First-principles data

monoclinic Sc$_{2}$AlInO$_{6}$ (space group P2$_{1}$/c, no. 14) by SevenNet-0+D3(BJ) (machine-learned potential) (remark: doubtful: the cell and its end members may not have kept one structure) → ScAlO$_{3}$–ScInO$_{3}$ mixing energy (Pnma endmembers as reference) 20.18 meV atom⁻¹
monoclinic BaCa$_{2}$Pb$_{3}$S$_{6}$ (space group C2/m, no. 12) by r2SCAN (remark: without LO-TO splitting) → ω$_{max}$(Γ) 255 cm⁻¹
monoclinic Ca$_{4}$TeSBr$_{2}$ (space group P2/m, no. 10) by PET-OMat-S (machine-learned potential) → atomic volume 28.1 A^3/atom
monoclinic Cd$_{2}$Sn$_{2}$BiAs$_{3}$ (space group C2, no. 5) by r2SCAN (remark: without LO-TO splitting) → ω$_{max}$(Γ) 216 cm⁻¹
PbIn2S2Te2 (space group R3m) by HISS → theoretical band gap E$_{g}$ 0.00 eV
monoclinic SnPtS$_{2}$Te$_{2}$ (space group P2/m, no. 10), uniaxially strained by -2.4% along [100] by r2SCAN+D3(BJ) (remark: without LO-TO splitting) → ω$_{max}$(Γ) 313 cm⁻¹
rhombohedral K$_{2}$BaMo$_{2}$O$_{8}$ (space group R$\bar{3}$m, no. 166), uniaxially strained by +2% along [1$\bar{1}$00] by PBEsol → E$_{strain}$ 0.734 meV atom⁻¹, uniaxial tensile stress (negative in compression) 0.699 GPa
monoclinic MgZrSiO$_{5}$ (space group Cc, no. 9) by B3LYP → theoretical minimum direct band gap 6.417 eV